Simulation summary

Calculations on the aqueous-phase reaction BF(OH)2 + H2O → BF(OH)3⁻ + H⁺ with PBE0-D3(BJ)/SMD//B3LYP-D4 with no outer waters and a literature proton hydration energy (remark: the same calculation in ωB97M-V/SMD missed its lab check; the method's mean absolute error on like measurements is 4.1 log units) yield a pKa at 25 °C of 7.6.
With ωB97M-V/C-PCM//B3LYP-D4 with no outer waters and a literature proton hydration energy, we obtain for the acid dissociation [Cu(HO2)(H2O)4]⁺ ⇌ [Cu(HO2)(OH)(H2O)3] + H⁺ in water (ligand, in any protonation state: peroxide) (remark: the same calculation in ωB97M-V/SMD missed its lab check) a pKa at 25 °C of 6.8.
With ωB97M-V/SMD//B3LYP-D4 with 12 explicit outer waters, we obtain for the loss of H⁺ from the neutral complex [TaF3(OH)2(H2O)] to give [TaOF3(OH)(H2O)]⁻ in water (remark: this method missed its lab check; the method's mean absolute error on like measurements is 1.6 log units) a pKa at 25 °C of 0.3 and a standard Gibbs energy of reaction at 25 °C of 1.6 kJ/mol.
With r2SCAN-D4/SMD//B3LYP-D4 with 12 explicit outer waters, we obtain for the dissociation of aqueous [Ru(H2PO4)(H2O)5]²⁺ into [Ru(HPO4)(H2O)5]⁺ and H⁺ (ligand, in any protonation state: phosphate) (remark: the same calculation in ωB97M-V/SMD missed its lab check; the method's mean absolute error on like measurements is 2.6 log units) a pKa at 25 °C of -1.8.
With ωB97M-V/C-PCM//B3LYP-D4 with no outer waters and a literature proton hydration energy, we obtain for the dissociation C2H8O7P2 ⇌ C2H7O7P2⁻ + H⁺ in water (ligand, in any protonation state: 1-hydroxyethane-1,1-diphosphonate) (remark: the same calculation in ωB97M-V/SMD missed its lab check) a pKa at 25 °C of -3.7.
Calculations on the deprotonation of aqueous C6H7O7⁻ to give C6H6O7²⁻ and H⁺ (ligand, in any protonation state: citrate) with DLPNO-CCSD(T)/CBS//B3LYP-D4 plus ωB97M-V/SMD solvation with no outer waters and a literature proton hydration energy (remark: the same calculation in ωB97M-V/SMD missed its lab check; the method's mean absolute error on like measurements is 3.2 log units) yield a pKa at 25 °C of 5.7.
With PBE0-D3(BJ)/SMD//B3LYP-D4 with 12 explicit outer waters, we obtain for the aqueous equilibrium [Ir(OH)3(H2O)3]⁺ ⇌ [Ir(OH)4(H2O)2] + H⁺ (remark: the same calculation in ωB97M-V/SMD missed its lab check; the method's mean absolute error on like measurements is 2.2 log units) a pKa at 25 °C of 2.8.
Calculations on the aqueous deprotonation with ligand loss [CaCl(H2O)6]⁺ → [CaCl(OH)(H2O)4] + H2O + H⁺ with ωB97M-V/SMD//B3LYP-D4 with 12 explicit outer waters (remark: this method missed its lab check; the method's mean absolute error on like measurements is 1.6 log units; a species may have a lower form) yield a pKa at 25 °C of 12.3 and a standard Gibbs energy of reaction at 25 °C of 70.4 kJ/mol.